Simulation summary

Task: estimate the harmonic transition-state theory on RPBE//rev-vdW-DF2 result for the surface reaction CHOH_ads → COH_ads + H_ads on single-crystal Mo(321).
Answer: log10(k1/s⁻¹), forward step, T = 200 °C 10.4, log10(k1/s⁻¹), forward step, T = 300 °C 10.9, log10(k1/s⁻¹), forward step, T = 400 °C 11.3 and log₁₀(k_−1/s⁻¹), reverse step, per site with θ = 1 for each reacting adsorbate, T = 300 °C 3.3

Task: estimate the harmonic transition-state theory on rev-vdW-DF2 result for the elementary step CH₃C(C)CC(CH₃)CHO* + O* → CH₃C(C)CC(CH₃)CO* + OH* on Ru(10-11) (remark: this method missed its lab check on barriers; a lower path, on which other bonds change too, may exist).
Answer: log₁₀(k1/s⁻¹), forward step, per site with θ = 1 for each adsorbed reactant, T = 200 °C -1.0, log₁₀(k1/s⁻¹), forward step, per site with θ = 1 for each adsorbed reactant, T = 300 °C 1.6, log₁₀(k1/s⁻¹), forward step, per site with θ = 1 for each adsorbed reactant, T = 400 °C 3.4 and log₁₀(k_−1/s⁻¹), reverse step, per site with θ = 1 for each reacting adsorbate, T = 300 °C 2.0

Q: What does harmonic transition-state theory on optB88-vdW//rev-vdW-DF2 give for HCOOH* → HCOO* + H* on Rh(111) precovered with 4.0 CH₃C/nm² (simulation cell of 1.01 nm² in the surface plane) (remark: the same calculation in rev-vdW-DF2 missed its lab check on clean surfaces' barriers)?
A: The log10(k1/s⁻¹), forward step, T = 200 °C is 11.9, the log10(k1/s⁻¹), forward step, T = 300 °C is 12.1, the log10(k1/s⁻¹), forward step, T = 400 °C is 12.3 and the log₁₀(k_−1/s⁻¹), reverse step, per site with θ = 1 for each reacting adsorbate, T = 300 °C is 6.4.

Q: What does harmonic transition-state theory on r2SCAN+rVV10//rev-vdW-DF2 give for the reaction Ir(MeCp)(cod)* → Ir(cyclo[CCH2CH2CHCHCH2CH2CH])(MeCp)* + H* on Ir(111) precovered with 1.2 (MeCp) per nm² (1.61 nm² cell, cod: 1,5-cyclooctadiene) (remark: the same calculation in rev-vdW-DF2 missed its lab check on clean surfaces' barriers; the barrier may be too high, as the path starts above the reactants' lowest state; may be too fast, as any rise to the separated fragments isn't counted)?
A: The log10(k1/s⁻¹), forward step, T = 200 °C is 7.5, the log10(k1/s⁻¹), forward step, T = 300 °C is 8.1 and the log10(k1/s⁻¹), forward step, T = 400 °C is 8.6.

Task: estimate the harmonic transition-state theory on RPBE//rev-vdW-DF2 result for the reaction HCO* → CO* + H* on Ni/Si-terminated NiSi(010) (axes b < a < c).
Answer: log10(k1/s⁻¹), forward step, T = 200 °C 1.4, log10(k1/s⁻¹), forward step, T = 300 °C 3.5, log10(k1/s⁻¹), forward step, T = 400 °C 5.0 and log₁₀(k_−1/s⁻¹), reverse step, per site with θ = 1 for each reacting adsorbate, T = 300 °C 2.2

Q: What does harmonic transition-state theory on rev-vdW-DF2 give for loss of one H atom from adsorbed CH₃C(CH₂)NCH to the surface, forming CH₂C(CH₂)NCH* and H*, on Si-terminated CoSi₂(111) (remark: this method missed its lab check on barriers)?
A: The log10(k1/s⁻¹), forward step, T = 200 °C is 2.8, the log10(k1/s⁻¹), forward step, T = 300 °C is 4.4, the log10(k1/s⁻¹), forward step, T = 400 °C is 5.5 and the log₁₀(k_−1/s⁻¹), reverse step, per site with θ = 1 for each reacting adsorbate, T = 300 °C is 5.6.